Within scalar-relativistic r2SCAN, the Sr + Sr system (two neutral atoms in free space) (lowest-energy electronic solution found) is found to have an energy difference ΔE between the second-lowest and lowest electronic configurations found at a separation of 3 Å of 0.10 eV, an energy difference ΔE between the second-lowest and lowest electronic configurations found at a separation of 3.25 Å of 0.41 eV, an energy difference ΔE between the second-lowest and lowest electronic configurations found at a separation of 3.5 Å of 0.14 eV, an energy difference ΔE between the second-lowest and lowest electronic configurations found at a separation of 3.75 Å of 0.15 eV and an energy difference ΔE between the second-lowest and lowest electronic configurations found at a separation of 4 Å of 0.39 eV.
Within scalar-relativistic r2SCAN, an isolated pair of neutral O and Hf atoms (lowest electronic state found) is found to have an energy difference ΔE between the second-lowest and lowest electronic configurations found at a separation of 0.4 Å of 0.11 eV, an energy difference ΔE between the second-lowest and lowest electronic configurations found at a separation of 0.5 Å of 0.31 eV, an energy difference ΔE between the second-lowest and lowest electronic configurations found at a separation of 0.6 Å of 0.64 eV, an energy difference ΔE between the second-lowest and lowest electronic configurations found at a separation of 0.7 Å of 0.80 eV, an energy difference ΔE between the second-lowest and lowest electronic configurations found at a separation of 0.8 Å of 0.38 eV and an energy difference ΔE between the second-lowest and lowest electronic configurations found at a separation of 0.9 Å of 0.60 eV.
the Cl + Cl system (two neutral atoms in free space) (lowest-energy electronic solution found) was studied in scalar-relativistic r2SCAN, where its energy difference ΔE between the second-lowest and lowest electronic configurations found at a separation of 0.15 Å equals 0.23 eV, its energy difference ΔE between the second-lowest and lowest electronic configurations found at a separation of 0.2 Å equals 0.17 eV, its energy difference ΔE between the second-lowest and lowest electronic configurations found at a separation of 0.25 Å equals 0.12 eV, its energy difference ΔE between the second-lowest and lowest electronic configurations found at a separation of 0.3 Å equals 0.32 eV, its energy difference ΔE between the second-lowest and lowest electronic configurations found at a separation of 0.7 Å equals 0.79 eV and its energy difference ΔE between the second-lowest and lowest electronic configurations found at a separation of 0.8 Å equals 0.71 eV.
an isolated neutral W–Re atom pair (lowest-energy electronic solution found) was studied in scalar-relativistic r2SCAN, where its energy difference ΔE between the second-lowest and lowest electronic configurations found at a separation of 1 Å equals 0.32 eV, its energy difference ΔE between the second-lowest and lowest electronic configurations found at a separation of 1.1 Å equals 0.22 eV, its energy difference ΔE between the second-lowest and lowest electronic configurations found at a separation of 1.2 Å equals 0.04 eV, its energy difference ΔE between the second-lowest and lowest electronic configurations found at a separation of 1.3 Å equals 0.37 eV, its energy difference ΔE between the second-lowest and lowest electronic configurations found at a separation of 1.4 Å equals 0.67 eV and its energy difference ΔE between the second-lowest and lowest electronic configurations found at a separation of 1.5 Å equals 0.97 eV.
Within scalar-relativistic r2SCAN, an isolated pair of neutral Ir and Tl atoms (lowest electronic state found) is found to have an energy difference ΔE between the second-lowest and lowest electronic configurations found at a separation of 0.5 Å of 0.02 eV, an energy difference ΔE between the second-lowest and lowest electronic configurations found at a separation of 1.8 Å of 0.20 eV, an energy difference ΔE between the second-lowest and lowest electronic configurations found at a separation of 2 Å of 0.55 eV, an energy difference ΔE between the second-lowest and lowest electronic configurations found at a separation of 2.2 Å of 0.40 eV and an energy difference ΔE between the second-lowest and lowest electronic configurations found at a separation of 2.4 Å of 0.33 eV.
Within scalar-relativistic r2SCAN, an isolated neutral Na–Y atom pair (lowest-energy electronic solution found) is found to have an energy difference ΔE between the second-lowest and lowest electronic configurations found at a separation of 0.6 Å of 0.31 eV, an energy difference ΔE between the second-lowest and lowest electronic configurations found at a separation of 0.7 Å of 0.33 eV, an energy difference ΔE between the second-lowest and lowest electronic configurations found at a separation of 0.8 Å of 0.38 eV, an energy difference ΔE between the second-lowest and lowest electronic configurations found at a separation of 0.9 Å of 0.64 eV, an energy difference ΔE between the second-lowest and lowest electronic configurations found at a separation of 1 Å of 0.68 eV and an energy difference ΔE between the second-lowest and lowest electronic configurations found at a separation of 1.1 Å of 0.68 eV.
Within scalar-relativistic r2SCAN, an isolated neutral Ti–Zr atom pair (lowest-energy electronic solution found) is found to have an energy difference ΔE between the second-lowest and lowest electronic configurations found at a separation of 1.8 Å of 0.23 eV and an energy difference ΔE between the second-lowest and lowest electronic configurations found at a separation of 2 Å of 0.35 eV.
Within scalar-relativistic r2SCAN, an isolated neutral Re–Au atom pair (lowest-energy electronic solution found) is found to have an energy difference ΔE between the second-lowest and lowest electronic configurations found at a separation of 1.1 Å of 0.25 eV, an energy difference ΔE between the second-lowest and lowest electronic configurations found at a separation of 1.2 Å of 0.13 eV, an energy difference ΔE between the second-lowest and lowest electronic configurations found at a separation of 1.3 Å of 0.27 eV, an energy difference ΔE between the second-lowest and lowest electronic configurations found at a separation of 1.5 Å of 0.01 eV, an energy difference ΔE between the second-lowest and lowest electronic configurations found at a separation of 1.6 Å of 0.30 eV and an energy difference ΔE between the second-lowest and lowest electronic configurations found at a separation of 1.8 Å of 0.04 eV.
Within scalar-relativistic r2SCAN, an isolated pair of neutral P and Ti atoms (lowest electronic state found) is found to have an energy difference ΔE between the second-lowest and lowest electronic configurations found at a separation of 1.2 Å of 0.04 eV, an energy difference ΔE between the second-lowest and lowest electronic configurations found at a separation of 1.4 Å of 0.37 eV, an energy difference ΔE between the second-lowest and lowest electronic configurations found at a separation of 1.5 Å of 0.03 eV, an energy difference ΔE between the second-lowest and lowest electronic configurations found at a separation of 1.6 Å of 0.38 eV, an energy difference ΔE between the second-lowest and lowest electronic configurations found at a separation of 1.8 Å of 0.33 eV and an energy difference ΔE between the second-lowest and lowest electronic configurations found at a separation of 2 Å of 0.16 eV.
an isolated pair of neutral N and Fe atoms (lowest electronic state found) was studied in scalar-relativistic r2SCAN, where its energy difference ΔE between the second-lowest and lowest electronic configurations found at a separation of 0.125 Å equals 0.74 eV, its energy difference ΔE between the second-lowest and lowest electronic configurations found at a separation of 0.15 Å equals 0.55 eV, its energy difference ΔE between the second-lowest and lowest electronic configurations found at a separation of 0.2 Å equals 0.12 eV, its energy difference ΔE between the second-lowest and lowest electronic configurations found at a separation of 0.25 Å equals 0.37 eV, its energy difference ΔE between the second-lowest and lowest electronic configurations found at a separation of 0.3 Å equals 0.23 eV and its energy difference ΔE between the second-lowest and lowest electronic configurations found at a separation of 0.35 Å equals 0.03 eV.
Within scalar-relativistic r2SCAN, an isolated neutral Nb–Ru atom pair (lowest-energy electronic solution found) is found to have an energy difference ΔE between the second-lowest and lowest electronic configurations found at a separation of 1.3 Å of 0.12 eV, an energy difference ΔE between the second-lowest and lowest electronic configurations found at a separation of 1.4 Å of 0.13 eV, an energy difference ΔE between the second-lowest and lowest electronic configurations found at a separation of 1.8 Å of 0.70 eV and an energy difference ΔE between the second-lowest and lowest electronic configurations found at a separation of 2 Å of 0.84 eV.
an isolated neutral Li–Ta atom pair (lowest-energy electronic solution found) was studied in scalar-relativistic r2SCAN, where its energy difference ΔE between the second-lowest and lowest electronic configurations found at a separation of 0.125 Å equals 0.01 eV, its energy difference ΔE between the second-lowest and lowest electronic configurations found at a separation of 0.15 Å equals 0.03 eV, its energy difference ΔE between the second-lowest and lowest electronic configurations found at a separation of 0.2 Å equals 0.04 eV, its energy difference ΔE between the second-lowest and lowest electronic configurations found at a separation of 0.25 Å equals 0.05 eV, its energy difference ΔE between the second-lowest and lowest electronic configurations found at a separation of 0.3 Å equals 0.12 eV and its energy difference ΔE between the second-lowest and lowest electronic configurations found at a separation of 0.35 Å equals 0.07 eV.
Within scalar-relativistic r2SCAN, the Zn + Zn system (two neutral atoms in free space) (lowest-energy electronic solution found) is found to have an energy difference ΔE between the second-lowest and lowest electronic configurations found at a separation of 0.7 Å of 0.22 eV, an energy difference ΔE between the second-lowest and lowest electronic configurations found at a separation of 0.8 Å of 0.52 eV, an energy difference ΔE between the second-lowest and lowest electronic configurations found at a separation of 0.9 Å of 0.67 eV, an energy difference ΔE between the second-lowest and lowest electronic configurations found at a separation of 1 Å of 0.62 eV, an energy difference ΔE between the second-lowest and lowest electronic configurations found at a separation of 1.1 Å of 0.19 eV and an energy difference ΔE between the second-lowest and lowest electronic configurations found at a separation of 1.2 Å of 0.62 eV.
an isolated neutral Ga–Sn atom pair (lowest-energy electronic solution found) was studied in scalar-relativistic r2SCAN, where its energy difference ΔE between the second-lowest and lowest electronic configurations found at a separation of 1.8 Å equals 0.71 eV, its energy difference ΔE between the second-lowest and lowest electronic configurations found at a separation of 2 Å equals 0.03 eV, its energy difference ΔE between the second-lowest and lowest electronic configurations found at a separation of 2.2 Å equals 0.49 eV and its energy difference ΔE between the second-lowest and lowest electronic configurations found at a separation of 2.4 Å equals 0.87 eV.
an isolated neutral Pd–Lu atom pair (lowest-energy electronic solution found) was studied in scalar-relativistic r2SCAN, where its energy difference ΔE between the second-lowest and lowest electronic configurations found at a separation of 1.5 Å equals 0.36 eV, its energy difference ΔE between the second-lowest and lowest electronic configurations found at a separation of 1.6 Å equals 0.55 eV and its energy difference ΔE between the second-lowest and lowest electronic configurations found at a separation of 1.8 Å equals 0.86 eV.
Within scalar-relativistic r2SCAN, an isolated neutral Rh–Hg atom pair (lowest-energy electronic solution found) is found to have an energy difference ΔE between the second-lowest and lowest electronic configurations found at a separation of 0.4 Å of 0.85 eV, an energy difference ΔE between the second-lowest and lowest electronic configurations found at a separation of 0.45 Å of 0.34 eV, an energy difference ΔE between the second-lowest and lowest electronic configurations found at a separation of 0.5 Å of 0.86 eV, an energy difference ΔE between the second-lowest and lowest electronic configurations found at a separation of 0.9 Å of 0.96 eV, an energy difference ΔE between the second-lowest and lowest electronic configurations found at a separation of 1 Å of 0.48 eV and an energy difference ΔE between the second-lowest and lowest electronic configurations found at a separation of 1.1 Å of 0.10 eV.
an isolated neutral Mg–Ar atom pair (lowest-energy electronic solution found) was studied in scalar-relativistic r2SCAN, where its energy difference ΔE between the second-lowest and lowest electronic configurations found at a separation of 0.3 Å equals 0.02 eV, its energy difference ΔE between the second-lowest and lowest electronic configurations found at a separation of 0.35 Å equals 0.21 eV, its energy difference ΔE between the second-lowest and lowest electronic configurations found at a separation of 0.4 Å equals 0.48 eV, its energy difference ΔE between the second-lowest and lowest electronic configurations found at a separation of 0.45 Å equals 0.44 eV, its energy difference ΔE between the second-lowest and lowest electronic configurations found at a separation of 0.5 Å equals 0.20 eV and its energy difference ΔE between the second-lowest and lowest electronic configurations found at a separation of 0.6 Å equals 0.47 eV.
Within scalar-relativistic r2SCAN, an isolated neutral V–Sb atom pair (lowest-energy electronic solution found) is found to have an energy difference ΔE between the second-lowest and lowest electronic configurations found at a separation of 0.3 Å of 0.12 eV, an energy difference ΔE between the second-lowest and lowest electronic configurations found at a separation of 0.4 Å of 0.82 eV, an energy difference ΔE between the second-lowest and lowest electronic configurations found at a separation of 0.5 Å of 0.96 eV, an energy difference ΔE between the second-lowest and lowest electronic configurations found at a separation of 1.1 Å of 0.06 eV, an energy difference ΔE between the second-lowest and lowest electronic configurations found at a separation of 1.2 Å of 0.34 eV and an energy difference ΔE between the second-lowest and lowest electronic configurations found at a separation of 1.3 Å of 0.30 eV.
Within scalar-relativistic r2SCAN, an isolated neutral V–Pt atom pair (lowest-energy electronic solution found) is found to have an energy difference ΔE between the second-lowest and lowest electronic configurations found at a separation of 0.35 Å of 0.73 eV, an energy difference ΔE between the second-lowest and lowest electronic configurations found at a separation of 0.45 Å of 0.28 eV, an energy difference ΔE between the second-lowest and lowest electronic configurations found at a separation of 0.5 Å of 0.51 eV, an energy difference ΔE between the second-lowest and lowest electronic configurations found at a separation of 0.7 Å of 0.62 eV, an energy difference ΔE between the second-lowest and lowest electronic configurations found at a separation of 0.9 Å of 0.10 eV and an energy difference ΔE between the second-lowest and lowest electronic configurations found at a separation of 1 Å of 0.10 eV.
an isolated neutral S–Nb atom pair (lowest-energy electronic solution found) was studied in scalar-relativistic r2SCAN, where its energy difference ΔE between the second-lowest and lowest electronic configurations found at a separation of 0.2 Å equals 0.02 eV, its energy difference ΔE between the second-lowest and lowest electronic configurations found at a separation of 0.25 Å equals 0.23 eV, its energy difference ΔE between the second-lowest and lowest electronic configurations found at a separation of 0.3 Å equals 0.34 eV, its energy difference ΔE between the second-lowest and lowest electronic configurations found at a separation of 0.35 Å equals 0.30 eV, its energy difference ΔE between the second-lowest and lowest electronic configurations found at a separation of 0.6 Å equals 0.76 eV and its energy difference ΔE between the second-lowest and lowest electronic configurations found at a separation of 0.7 Å equals 0.27 eV.
an isolated neutral In–W atom pair (lowest-energy electronic solution found) was studied in scalar-relativistic r2SCAN, where its energy difference ΔE between the second-lowest and lowest electronic configurations found at a separation of 0.4 Å equals 0.43 eV, its energy difference ΔE between the second-lowest and lowest electronic configurations found at a separation of 0.45 Å equals 0.70 eV, its energy difference ΔE between the second-lowest and lowest electronic configurations found at a separation of 0.5 Å equals 0.76 eV, its energy difference ΔE between the second-lowest and lowest electronic configurations found at a separation of 0.6 Å equals 0.02 eV, its energy difference ΔE between the second-lowest and lowest electronic configurations found at a separation of 0.7 Å equals 0.31 eV and its energy difference ΔE between the second-lowest and lowest electronic configurations found at a separation of 0.8 Å equals 0.28 eV.
an isolated neutral Pd–Sb atom pair (lowest-energy electronic solution found) was studied in scalar-relativistic r2SCAN, where its energy difference ΔE between the second-lowest and lowest electronic configurations found at a separation of 0.35 Å equals 0.35 eV, its energy difference ΔE between the second-lowest and lowest electronic configurations found at a separation of 0.4 Å equals 0.34 eV, its energy difference ΔE between the second-lowest and lowest electronic configurations found at a separation of 0.45 Å equals 0.92 eV, its energy difference ΔE between the second-lowest and lowest electronic configurations found at a separation of 0.5 Å equals 0.21 eV, its energy difference ΔE between the second-lowest and lowest electronic configurations found at a separation of 0.7 Å equals 0.58 eV and its energy difference ΔE between the second-lowest and lowest electronic configurations found at a separation of 0.8 Å equals 0.89 eV.
Within scalar-relativistic r2SCAN, an isolated neutral Sc–Nb atom pair (lowest-energy electronic solution found) is found to have an energy difference ΔE between the second-lowest and lowest electronic configurations found at a separation of 2 Å of 0.27 eV.
an isolated neutral B–La atom pair (lowest-energy electronic solution found) was studied in scalar-relativistic r2SCAN, where its energy difference ΔE between the second-lowest and lowest electronic configurations found at a separation of 1.6 Å equals 0.69 eV, its energy difference ΔE between the second-lowest and lowest electronic configurations found at a separation of 1.8 Å equals 0.27 eV and its energy difference ΔE between the second-lowest and lowest electronic configurations found at a separation of 2 Å equals 0.07 eV.